{"formula": "N on O's site in amorphous InGaZnO4 of low density (4.75 g/cm³)", "case": "at an O site originally bonded to Zn at 1.95 Å, Zn at 2.00 Å, Zn at 2.05 Å, In at 2.06 Å", "xc": "HISS", "remark": "a learned potential made the glass; not checked against measurements, and a related check on crystals missed; a single hole may be bound too weakly; one site in one model", "(+/0) thermodynamic transition level below the conduction band edge [eV]": 1.19, "(0/-) thermodynamic transition level below the conduction band edge [eV]": 1.18, "(+/0) thermodynamic transition level above the valence band edge [eV]": 2.27, "(0/-) thermodynamic transition level above the valence band edge [eV]": 2.28}
{"formula": "nitrogen substituting for oxygen in amorphous indium gallium oxide with In:Ga = 1:1", "case": "where the host O atom was bonded to Ga at 1.89, 1.92 and 2.20 Å and to In at 2.16 Å", "xc": "DD-PBE0", "remark": "a learned potential made the glass; not checked against measurements, and a related check on crystals missed; a single hole may be bound too weakly; one site in one model", "(0/-) thermodynamic transition level below the conduction band edge [eV]": 1.49, "(0/-) thermodynamic transition level above the valence band edge [eV]": 2.26}
{"formula": "O interstitial in amorphous In-Ga-Zn-O (In:Ga:Zn = 1:4:1)", "case": "at a site where it rests at charge 0 as a peroxide ion, with O bonded to Ga at 2.06 Å, In at 2.26 Å, Zn at 2.29 Å, and O bonded to Ga at 1.97 Å, In at 2.17 Å", "xc": "DD-PBE0", "remark": "a learned potential made the glass; not checked against measurements, and a related check on crystals missed; a single hole may be bound too weakly; one site in one model", "(0/-) thermodynamic transition level below the conduction band edge [eV]": 0.91, "(-/2-) thermodynamic transition level below the conduction band edge [eV]": 2.36, "(0/-) thermodynamic transition level above the valence band edge [eV]": 3.44, "(-/2-) thermodynamic transition level above the valence band edge [eV]": 1.98}
{"formula": "one N atom replacing one O atom in amorphous In-Ga-Zn oxide (In:Ga:Zn atomic ratio 1:1:4)", "case": "mean of the values at the individual sites", "xc": "HISS", "remark": "a learned potential made the glass; not checked against measurements, and a related check on crystals missed", "(+/-) thermodynamic transition level below the conduction band edge [eV]": 1.19, "(+/-) thermodynamic transition level above the valence band edge [eV]": 2.07}
{"formula": "nitrogen substituting for oxygen in amorphous gallium zinc oxide with Ga:Zn = 1:5", "case": "averaged over 3 sites where the replaced O was coordinated by 1 Ga and 2 Zn", "xc": "HSE06", "remark": "a learned potential made the glass; not checked against measurements, and a related check on crystals missed; the RPA puts such levels lower in energy", "(+/-) thermodynamic transition level below the conduction band edge [eV]": 0.65}
{"formula": "interstitial H in amorphous In-Zn-O with an In/Zn atomic ratio of 1/5", "case": "number of atoms: 150, sample index: 6", "xc": "DD-PBE0", "remark": "a learned potential made the glass; not checked against measurements", "depth of the (+1/-1) level below the conduction band edge with each charge state at its most stable site and only the hydride counted at -1 [eV]": -0.47, "energy separation E_C − E_T for the +1/-1 transition between the lowest-energy sites of the two charge states [eV]": -0.45}
{"formula": "nitrogen substituting for oxygen in amorphous indium gallium oxide with In:Ga = 1:2", "case": "on a fourfold-coordinated O site with Ga (1.90, 1.90, 1.97 Å) and In (2.54 Å) neighbors in the pristine host", "xc": "HSE06", "remark": "a learned potential made the glass; not checked against measurements, and a related check on crystals missed; the RPA puts such levels lower in energy; one site in one model", "(+/-) thermodynamic transition level below the conduction band edge [eV]": 1.47}
{"formula": "one Cl atom replacing one O atom in amorphous In-Ga-Zn oxide (In:Ga:Zn atomic ratio 3:2:1)", "case": "oxygen position formerly bound to gallium (1.82 Å), zinc (1.88 Å) and indium (2.14 Å)", "xc": "HSE06 (relaxed in HSE06)", "remark": "a learned potential made the glass; not checked against measurements; one site in one model", "(+/-) thermodynamic transition level below the conduction band edge [eV]": -0.94}
{"formula": "one F atom replacing one O atom in amorphous In-Ga-Zn oxide (In:Ga:Zn atomic ratio 2:1:2)", "case": "oxygen position formerly bound to gallium (1.80 Å), zinc (1.96 Å) and indium (2.10 Å)", "xc": "DD-PBE0", "remark": "a learned potential made the glass; not checked against measurements; one site in one model", "(+/-) thermodynamic transition level below the conduction band edge [eV]": -0.44}
{"formula": "an O vacancy holding two H in amorphous In-Ga-Zn oxide (In:Ga:Zn = 1:2:1)", "case": "mean over sites", "xc": "r2SCAN", "remark": "a learned potential made the glass; not checked against measurements; the RPA puts such levels lower in energy", "(2+/0) thermodynamic transition level below the conduction band edge [eV]": -0.70, "CTL (+2/0) depth from the CBM, including any downhill hop at each charge [eV]": -0.60}
{"formula": "one F atom replacing one O atom in amorphous In-Ga-Zn oxide (In:Ga:Zn atomic ratio 3:1:2)", "case": "at an O site originally bonded to Zn at 1.94 Å, Ga at 1.95 Å, Zn at 2.06 Å, In at 2.24 Å", "xc": "HSE06", "remark": "a learned potential made the glass; not checked against measurements; one site in one model; may include the glass's own relaxation; in a larger cell the conduction band may take its electrons; includes a lasting rearrangement of the glass", "(+/-) thermodynamic transition level below the conduction band edge [eV]": -1.44}
{"formula": "interstitial O in amorphous In-Zn-O with an In/Zn atomic ratio of 1/3", "case": "site relaxing to a peroxide at q = 0, d(O–Zn) = 1.95 Å and d(O–In) = 2.21 Å on the first O, d(O–Zn) = 1.95, 2.06 Å on the second", "xc": "HISS", "remark": "a learned potential made the glass; not checked against measurements, and a related check on crystals missed; a single hole may be bound too weakly; one site in one model; includes a lasting rearrangement of the glass", "(0/-) thermodynamic transition level below the conduction band edge [eV]": -0.14, "(-/2-) thermodynamic transition level below the conduction band edge [eV]": 1.74, "(0/-) thermodynamic transition level above the valence band edge [eV]": 3.11, "(-/2-) thermodynamic transition level above the valence band edge [eV]": 1.23}